Simulation summary

Calculations on the gas-phase ligand exchange NiCl2 + Zn(C2H5)2 → Ni(C2H5)Cl + Zn(C2H5)Cl with ωB97M-V//ωB97X-D3(BJ) (remark: not checked against measurements) yield a H(products) − H(reactants) at 298 K of -14.9 kJ mol⁻¹, a ΔG of reaction at 100 °C and 1 bar of -12.5 kJ mol⁻¹, a ΔG of reaction at 200 °C and 1 bar of -12.6 kJ mol⁻¹, a ΔG of reaction at 300 °C and 1 bar of -12.7 kJ mol⁻¹ and a ΔG of reaction at 400 °C and 1 bar of -12.9 kJ mol⁻¹.
Calculations on the gas-phase abstraction Rh(EtCp)(cod) + CH3 → Rh(cyclo[CH2CH2CHCHCH2CHCHCH])(EtCp) + CH4 (cod: 1,5-cyclooctadiene) with PW6B95-D3(BJ)//ωB97X-D3(BJ) (remark: the same calculation in ωB97M-V missed its lab check on transition metals' reaction enthalpies) yield a H(products) − H(reactants) at 298 K of -81.3 kJ mol⁻¹.
With ωB97M-V//ωB97X-D3(BJ), we obtain for the gas-phase ligand exchange Sn(N(CH3)2)4 + Zn(C2H5)2 → Sn(N(CH3)2)3(C2H5) + Zn(N(CH3)2)(C2H5) (remark: not checked against measurements) a H(products) − H(reactants) at 298 K of -20.3 kJ mol⁻¹, a ΔG of reaction at 100 °C and 1 bar of -30.8 kJ mol⁻¹, a ΔG of reaction at 200 °C and 1 bar of -33.4 kJ mol⁻¹, a ΔG of reaction at 300 °C and 1 bar of -36.0 kJ mol⁻¹ and a ΔG of reaction at 400 °C and 1 bar of -38.6 kJ mol⁻¹.
With r2SCAN-D4//ωB97X-D3(BJ), we obtain for the gas-phase reaction Mo(N(CH3)2)4 + cyclo[OSiH2OSiH2] → Mo(OSiH2OSiH2N(CH3)2)(N(CH3)2)3 (second reactant: a molecular model of a siloxane ring of two Si; surface modeled: silica) (remark: not checked against measurements) a H(products) − H(reactants) at 298 K of -128.2 kJ mol⁻¹.
With CCSD(T)//ωB97X-D3(BJ), we obtain for the gas-phase formation of WO(CH3)Cl3 and Ga(CH3)2Cl from WOCl4 and Ga(CH3)3 via ligand exchange (remark: not checked against measurements) a H(products) − H(reactants) at 298 K of -48.7 kJ mol⁻¹.
Calculations on the gas-phase oxidative addition Pt(CH3)2(CO)2 + SiH2Cl2 → PtH(SiHCl2)(CH3)2(CO)2 with ωB97M-V//ωB97X-D3(BJ) (remark: this method missed its lab check on transition metals' reaction enthalpies) yield a H(products) − H(reactants) at 298 K of 5.2 kJ mol⁻¹, a ΔG of reaction at 100 °C and 1 bar of 72.0 kJ mol⁻¹, a ΔG of reaction at 200 °C and 1 bar of 90.3 kJ mol⁻¹, a ΔG of reaction at 300 °C and 1 bar of 108.5 kJ mol⁻¹ and a ΔG of reaction at 400 °C and 1 bar of 126.5 kJ mol⁻¹.
With PBE0-D3(BJ)//ωB97X-D3(BJ) (ωB97X-V for some structures), we obtain for the gas-phase oxidative addition MoCp(CO)(NO) + HBr → MoHCpBr(CO)(NO) (remark: the same calculation in ωB97M-V missed its lab check on transition metals' reaction enthalpies; the path may end in a higher isomer of the product) a H(products) − H(reactants) at 298 K of -181.6 kJ mol⁻¹.
Calculations on the gas-phase formation of GeH2(OH)2 and H2 from GeH3OH and H2O by protonolysis with CCSD(T)//ωB97X-D3(BJ) yield a H(products) − H(reactants) at 298 K of -35.3 kJ mol⁻¹.
Calculations on the gas-phase formation of MoClF4 and HCl from MoCl2F3 and HF by protonolysis with ωB97M-V//ωB97X-D3(BJ) (remark: this method missed its lab check on transition metals' reaction enthalpies) yield a H(products) − H(reactants) at 298 K of -11.7 kJ mol⁻¹, a ΔG of reaction at 100 °C and 1 bar of -10.9 kJ mol⁻¹, a ΔG of reaction at 200 °C and 1 bar of -10.7 kJ mol⁻¹, a ΔG of reaction at 300 °C and 1 bar of -10.5 kJ mol⁻¹ and a ΔG of reaction at 400 °C and 1 bar of -10.3 kJ mol⁻¹.
Calculations on the abstraction SiH(CH3)3(g) + CH3(g) → Si(CH3)3(g) + CH4(g) with PBE0-D3(BJ)//ωB97X-D3(BJ) yield a H(products) − H(reactants) at 298 K of -51.4 kJ mol⁻¹.
Calculations on the gas-phase addition VOCl3 + SiH2Cl2 → V(SiH2ClO)Cl4 with PBE0-D3(BJ)//ωB97X-D3(BJ) (remark: not checked against measurements) yield a H(products) − H(reactants) at 298 K of 58.9 kJ mol⁻¹.
With ωB97M-V//ωB97X-D3(BJ), we obtain for the gas-phase reaction of WCl5 with CH3C(O)OH to form W(CH3C(O)O)Cl4 by proton transfer and HCl elimination (remark: this method missed its lab check on transition metals' reaction enthalpies; strong spin-orbit coupling is left out) a H(products) − H(reactants) at 298 K of -44.2 kJ mol⁻¹, a ΔG of reaction at 100 °C and 1 bar of -32.7 kJ mol⁻¹, a ΔG of reaction at 200 °C and 1 bar of -29.8 kJ mol⁻¹, a ΔG of reaction at 300 °C and 1 bar of -27.0 kJ mol⁻¹ and a ΔG of reaction at 400 °C and 1 bar of -24.3 kJ mol⁻¹.
With PBE0-D3(BJ)//ωB97X-D3(BJ), we obtain for the gas-phase formation of PtH(CH2CHCH2) and AlH2(CH2CHCH2) from Pt(CH2CHCH2)2 and AlH3 via ligand exchange (remark: not checked against measurements) a H(products) − H(reactants) at 298 K of 80.2 kJ mol⁻¹.
Calculations on the gas-phase addition Mo((CH3)3CN)2Cl2 + NH3 → Mo((CH3)3CNH)((CH3)3CN)(NH2)Cl2 with PW6B95-D3(BJ)//ωB97X-D3(BJ) (remark: not checked against measurements) yield a H(products) − H(reactants) at 298 K of -22.3 kJ mol⁻¹.
With PW6B95-D3(BJ)//ωB97X-D3(BJ), we obtain for the gas-phase protolysis Hf(N(CH3)2)3Cp + CH3OH → Hf(N(CH3)2)2(CH3O)Cp + HN(CH3)2 (remark: the same calculation in ωB97M-V missed its lab check on transition metals' reaction enthalpies) a H(products) − H(reactants) at 298 K of -70.3 kJ mol⁻¹.
Calculations on the conversion of Ir(acac)(CO)2 to IrH(acac)Br(CO)2 by vapor-phase oxidative addition of HBr (acac: acetylacetonate) with ωB97M-V//ωB97X-D3(BJ) (remark: this method missed its lab check on transition metals' reaction enthalpies; the path may end in a higher isomer of the product) yield a H(products) − H(reactants) at 298 K of -66.9 kJ mol⁻¹, a ΔG of reaction at 100 °C and 1 bar of -10.1 kJ mol⁻¹, a ΔG of reaction at 200 °C and 1 bar of 5.7 kJ mol⁻¹, a ΔG of reaction at 300 °C and 1 bar of 21.6 kJ mol⁻¹ and a ΔG of reaction at 400 °C and 1 bar of 37.5 kJ mol⁻¹.
With ωB97M-V//ωB97X-D3(BJ), we obtain for the gas-phase ligand exchange PtH(CH3)2Cp + AlH3 → PtH2(CH3)Cp + AlH2(CH3) (remark: not checked against measurements) a H(products) − H(reactants) at 298 K of -67.1 kJ mol⁻¹, a ΔG of reaction at 100 °C and 1 bar of -75.0 kJ mol⁻¹, a ΔG of reaction at 200 °C and 1 bar of -77.0 kJ mol⁻¹, a ΔG of reaction at 300 °C and 1 bar of -79.0 kJ mol⁻¹ and a ΔG of reaction at 400 °C and 1 bar of -81.1 kJ mol⁻¹.
With r2SCAN-D4//ωB97X-D3(BJ), we obtain for the gas-phase formation of MoOCl2I2 and HCl from MoOCl3I and HI by protonolysis (remark: the same calculation in ωB97M-V missed its lab check on transition metals' reaction enthalpies) a H(products) − H(reactants) at 298 K of 4.6 kJ mol⁻¹.
Calculations on the gas-phase protolysis Ru(acac)2(CO)2 + HI → Ru(acac)I(CO)2 + Hacac (Hacac: acetylacetone (enol), acac: acetylacetonate) with r2SCAN-D4//ωB97X-D3(BJ) (remark: the same calculation in ωB97M-V missed its lab check on transition metals' reaction enthalpies) yield a H(products) − H(reactants) at 298 K of 39.0 kJ mol⁻¹.
With PW6B95-D3(BJ)//ωB97X-D3(BJ), we obtain for the gas-phase formation of WH4(O) and SiH3F from WH3(O)F and SiH4 via ligand exchange (remark: not checked against measurements) a H(products) − H(reactants) at 298 K of 75.0 kJ mol⁻¹.
Calculations on the gas-phase ligand exchange TiCpCl3 + SiH3N(CH3)2 → Ti(N(CH3)2)CpCl2 + SiH3Cl with r2SCAN-D4//ωB97X-D3(BJ) (remark: not checked against measurements) yield a H(products) − H(reactants) at 298 K of 2.0 kJ mol⁻¹.
Calculations on the gas-phase oxidative addition Pt(CH3)2 + SiHCl3 → PtH(SiCl3)(CH3)2 with PBE0-D3(BJ)//ωB97X-D3(BJ) (remark: the same calculation in ωB97M-V missed its lab check on transition metals' reaction enthalpies; a species has a lower, rearranged form; the bond is only partly broken in the product) yield a H(products) − H(reactants) at 298 K of -106.7 kJ mol⁻¹.
Calculations on the gas-phase abstraction AlCl3 + GeH3 → AlCl2 + GeH3Cl with PBE0-D3(BJ)//ωB97X-D3(BJ) yield a H(products) − H(reactants) at 298 K of 65.5 kJ mol⁻¹.
With ωB97M-V//ωB97X-D3(BJ), we obtain for the gas-phase reaction WCl5 + Si(OSiH3)3 → WCl4 + SiCl(OSiH3)3 (second reactant: a molecular model of an E′ centre, which is a threefold Si with an unpaired electron; surface modeled: silica) (remark: not checked against measurements; strong spin-orbit coupling is left out) a H(products) − H(reactants) at 298 K of -263.0 kJ mol⁻¹, a ΔG of reaction at 100 °C and 1 bar of -259.6 kJ mol⁻¹, a ΔG of reaction at 200 °C and 1 bar of -258.3 kJ mol⁻¹, a ΔG of reaction at 300 °C and 1 bar of -256.8 kJ mol⁻¹ and a ΔG of reaction at 400 °C and 1 bar of -255.3 kJ mol⁻¹.
With r2SCAN-D4//ωB97X-D3(BJ), we obtain for the gas-phase ligand exchange WH(O)F3 + AlH3 → WH2(O)F2 + AlH2F (remark: not checked against measurements) a H(products) − H(reactants) at 298 K of -58.7 kJ mol⁻¹.
Calculations on the gas-phase formation of Ti(CH3)Br3 and Ga(CH3)2Br from TiBr4 and Ga(CH3)3 via ligand exchange with PBE0-D3(BJ)//ωB97X-D3(BJ) (remark: not checked against measurements) yield a H(products) − H(reactants) at 298 K of -1.7 kJ mol⁻¹.
With PBE0-D3(BJ)//ωB97X-D3(BJ), we obtain for the gas-phase abstraction SiCl(CH3)3 + CH3 → Si(CH3)3 + CH3Cl a H(products) − H(reactants) at 298 K of 133.3 kJ mol⁻¹.
With PW6B95-D3(BJ)//ωB97X-D3(BJ), we obtain for the gas-phase formation of RuF2(CO)3 and HCl from RuClF(CO)3 and HF by protonolysis (remark: the same calculation in ωB97M-V missed its lab check on transition metals' reaction enthalpies) a H(products) − H(reactants) at 298 K of 54.3 kJ mol⁻¹.
Calculations on the abstraction reaction SiH2I2 + F → SiHI2 + HF in the gas phase with r2SCAN-D4//ωB97X-D3(BJ) yield a H(products) − H(reactants) at 298 K of -210.8 kJ mol⁻¹.
Calculations on the gas-phase ligand exchange SiHCl3 + In(CH3)3 → SiCl3CH3 + InH(CH3)2 with CCSD(T)//ωB97X-D3(BJ) (remark: not checked against measurements) yield a H(products) − H(reactants) at 298 K of -36.0 kJ mol⁻¹.
With ωB97M-V//ωB97X-D3(BJ), we obtain for the gas-phase formation of In(CH3)F2 and In(CH3)2F from InF3 and In(CH3)3 via ligand exchange (remark: not checked against measurements) a H(products) − H(reactants) at 298 K of -86.1 kJ mol⁻¹, a ΔG of reaction at 100 °C and 1 bar of -88.4 kJ mol⁻¹, a ΔG of reaction at 200 °C and 1 bar of -88.9 kJ mol⁻¹, a ΔG of reaction at 300 °C and 1 bar of -89.4 kJ mol⁻¹ and a ΔG of reaction at 400 °C and 1 bar of -89.9 kJ mol⁻¹.
Calculations on the insertion channel of the gas-phase GeH2 + WO2Cl2 reaction leading to WO2(GeH2Cl)Cl with PW6B95-D3(BJ)//ωB97X-D3(BJ) (remark: the same calculation in ωB97M-V missed its lab check on transition metals' reaction enthalpies) yield a H(products) − H(reactants) at 298 K of -124.9 kJ mol⁻¹.